According to HSE, a sheet of TiZr₂S₆ has an EA of 5.27 eV.
According to HSE06@PBE, a sheet of BiSbS₂I₂ (Pmc2₁, orthorhombic) (layer count 2) has a computed bandgap of 2.29 eV.
According to r²SCAN, the B19 TiAu martensite(110) surface (t_film = 3.6 Å) (remark: doubtful: it includes the strain energy of another functional's geometry) has a surface formation energy of 1.68 J m⁻².
According to r²SCAN, Ga₂AsN (Cm, monoclinic) has a GaN–GaAs mixing energy (P63mc endmembers as reference) of 202.3 meV per atom.
At the GGA-PBEsol level, the Hg₃S₂Se(100) surface (I4̄m2, tetragonal) (t_film = 4.2 Å) shows an ionization energy of 5.38 eV.
According to LDA, the monoclinic Cu₂GeS₃(010) surface (Cc, monoclinic) (t_film = 16.7 Å) has an EA of 4.88 eV.
At the GGA-PBEsol level, the RhPtO₄(010) surface (Cmmm, orthorhombic) (t_film = 12.8 Å) shows a surface formation energy of 1.08 J m⁻².
At the LDA level, AuInTe2 (P3m1) shows a DOS within ~0.2 eV of EF of 0.228 states/eV per atom.
According to r²SCAN, the FeCoPd₂(110) surface (Pmmm, orthorhombic) (t_film = 6.6 Å) (remark: doubtful: it includes the strain energy of another functional's geometry) has a surface formation energy of 1.70 J m⁻².
According to vdW-DF, B1 ZrN has a DOS within ~0.2 eV of EF of 0.333 states/eV per atom and a Fermi-surface average of vF of 10.23 10⁵ m/s.
At the PBE+D3(BJ) level, a sheet of CaH2O2 (P-3m1) (3 layers) shows an effective mass of electrons of 0.82 m_e.
At the GGA-PBE level, a sheet of SnGe3S4Se4 (remark: doubtful) shows an EA of 5.46 eV.